First-principles data

According to RPBE, Y4Ge3 [I-43d] has an adsorption energy of H less that of OH by RPBE of 1.60 eV.